Computed values

Ti2IrRhNi2Al2 (P-4m2), Hf substituting for Ti, 1 in 8 by BEEF-vdW -> DOS within ~0.4 eV of EF 0.806 states/eV per atom
Al2NP (Pmn21), neutral N vacancy, 32-atom cell by DFT (r2SCAN) -> net magnetic moment of the simulation cell (spin only) 1 μ_B, largest atomic spin magnetic moment 0.059 μ_B
AlGa3Rh4La2 (P-4m2), neutral missing rhodium atom (site 3 of 3), calculated in a cell of 30 atoms by DFT (r2SCAN) -> average outward displacement of the defect's nearest neighbors -0.011 Å, largest host-atom relaxation distance 0.074 Å
Pt3SrP (C2/m), neutral missing strontium atom, 30-atom host supercell, chemical potentials taken from the elemental phases by SCAN+rVV10 (remark: doubtful: it includes the strain energy of another functional's geometry) -> formation energy 4.31 eV
Cu4Zn2Sn2SeS3Te4 (Cm) by DFT (r2SCAN) -> average volume per atom 24.5 A^3/atom
Bi2CuPd9 (P4/mmm), lead on the bismuth site, on 1 of 4 sublattice sites by DFT-PBEsol -> substitutional energy 0.06 eV
Mg2PdAl (P63/mmc) by EAM (force field) -> Voigt–Reuss–Hill shear modulus 17.95 GPa, E_Hill 49.07 GPa, C11 100.9 GPa, C12 72.58 GPa, C13 39.39 GPa, C33 71.99 GPa
LiMnIrO6 (P312), (11-20) surface, 5.0 Å film by r2SCAN+rVV10 -> net magnetization 0.33 μB per atom